DFT results

With PBEsol ΔSCF on r2SCAN+rVV10 geometries, we obtain for a surface Si atom (bonded to Cl and 2 Si, and to B of the adsorbate; 1.8 Å below the adsorbate-free surface's top heavy atom) beside reacted BH3 (inserted into a surface Si-Si bond) on chlorine-passivated Si(100)-2×1 surface with a single Cl on every dimer atom (at a coverage of 0.85/nm²) (remark: its lab check passed, but had no case like this; other products may be lower) a Si 2p3/2 binding energy (referenced to the vacuum level of the adsorbate-free surface, calibrated to one measured line) of 106.64 eV and a ΔBE(Si 2p3/2) vs. the substrate peak of 1.63 eV.